Computed values

Task: estimate the HISS result for O vacancy in the vicinity of the a-InGaZnO₄/a-SiO₂ interface (model no. 2) (1.2 Å into the a-InGaZnO₄ from interface 1) (remark: one site in one model; a metastable level in HSE06; the glass itself may hold the carrier; the same calculation in HSE06 missed its lab check).
Answer: transition level above valence band of amorphous InGaZnO4 (+1/0) 2.67 eV